Computed values

At the r2SCAN meta-GGA level, Al5NAs4 (Imm2) shows a density ρ of 3.771 g/cm3, an average nearest-neighbor distance ⟨dNN⟩ of 2.238 Å, an a of 3.826 Å, a lattice constant b of 19.39 Å, a lattice parameter c of 5.325 Å and a mean first-shell distance ⟨R⟩ for the Al site of 2.290 Å.
At the r2SCAN meta-GGA level, CuAuTi4 (P4/mmm, No. 123) shows a density ρ of 7.776 g/cm3, an average nearest-neighbor distance ⟨dNN⟩ of 2.756 Å, an a of 2.964 Å, a lattice parameter c of 10.98 Å and an avg. NN distance at the Au site (8 neighbors) of 2.856 Å.
At the r2SCAN meta-GGA level, Ga3P2As (Pmn2_1, No. 31) shows a density ρ of 4.554 g/cm3, an average nearest-neighbor distance ⟨dNN⟩ of 2.372 Å, an a of 3.905 Å, a lattice constant b of 11.72 Å, a lattice parameter c of 5.511 Å and an avg. NN distance at the Ga site (4 neighbors) of 2.391 Å.
According to DFT (PBEsol), CaSb2HfO6 (R3, No. 146) has a density ρ of 5.860 g/cm3, an average nearest-neighbor distance ⟨dNN⟩ of 2.043 Å, an a of 5.970 Å, a lattice parameter c of 15.37 Å and an avg. NN distance at the Hf site (6 neighbors) of 2.108 Å.
According to r2SCAN meta-GGA, SnHfTi2 (Cmcm, No. 63) has a density ρ of 8.566 g/cm3, an average nearest-neighbor distance ⟨dNN⟩ of 2.829 Å, an a of 6.422 Å, a lattice constant b of 9.827 Å, a lattice parameter c of 4.828 Å and an avg. NN distance at the Hf site (14 neighbors) of 3.115 Å.
According to DFT (PBEsol), ZnAgIn2 (Pm, No. 6) has a density ρ of 8.250 g/cm3, an average nearest-neighbor distance ⟨dNN⟩ of 2.716 Å, an a of 3.702 Å, a lattice constant b of 4.318 Å, a lattice parameter c of 5.380 Å and an angle between the a and c axes of the conventional cell of 109.4 degrees.
According to r2SCAN meta-GGA, MgTe (magnesium telluride) (R3m, No. 160) has a density ρ of 3.731 g/cm3, an average nearest-neighbor distance ⟨dNN⟩ of 2.799 Å, an a of 4.575 Å, a lattice parameter c of 44.76 Å and an avg. NN distance at the Te site (4 neighbors) of 2.800 Å. Experimentally, MgTe (β, wurtzite, P63mc) has a density of 3.81 g/cm³.
According to DFT (PBEsol), InAuSb (R-3m, No. 166) has a density ρ of 9.795 g/cm3, an average nearest-neighbor distance ⟨dNN⟩ of 2.821 Å, an a of 4.722 Å, a lattice parameter c of 22.84 Å and an avg. NN distance at the Sb site (4 neighbors) of 2.901 Å.
According to r2SCAN meta-GGA, Ga3AlP2Sb2 (R3m) has a density ρ of 4.576 g/cm3, an average nearest-neighbor distance ⟨dNN⟩ of 2.459 Å, an a of 4.110 Å, a lattice parameter c of 40.31 Å and an avg. NN distance at the P site (4 neighbors) of 2.447 Å.
At the r2SCAN meta-GGA level, Hf2N (I41/amd) shows a density ρ of 13.21 g/cm3, an average nearest-neighbor distance ⟨dNN⟩ of 2.215 Å, an a of 4.458 Å, a lattice parameter c of 9.384 Å and an avg. NN distance at the Hf site (3 neighbors) of 2.227 Å.
At the DFT (PBEsol) level, CoMnTa4 (I422, No. 97) shows a density ρ of 15.15 g/cm3, an average nearest-neighbor distance ⟨dNN⟩ of 2.565 Å, an a of 6.026 Å, a lattice parameter c of 5.057 Å and an avg. NN distance at the Mn site (10 neighbors) of 2.572 Å.
According to r2SCAN meta-GGA, CaBaSe2 (P6_3/mmc, No. 194) has a density ρ of 4.500 g/cm3, an average nearest-neighbor distance ⟨dNN⟩ of 3.084 Å, an a of 4.385 Å, a lattice parameter c of 14.86 Å and an avg. NN distance at the Se site (6 neighbors) of 3.145 Å.